Q: What does r²SCAN give for the (10-12) surface of Ni2Ge [P63/mmc] (no spin)?
A: The specific surface energy is 1.57 J/m².

Task: estimate the r²SCAN result for MnNiAs [P-62m].
Answer: maximum local moment m_max 3.79 μ_B, magnetisation μ0M 0.00 T, abs(P(EF)) 0.00 % and E(lowest non-FM order) − E(FM) -24 meV per magnetic atom

Q: What does r²SCAN give for the (101) surface of Be2GeSiAs4 [I-4]?
A: The specific surface energy is 1.02 J/m².

Task: estimate the strained cells' stresses (r2SCAN) result for SrAl2SiO3N2 [P2_12_12_1].
Answer: longitudinal elastic modulus (AMSET input) 218 GPa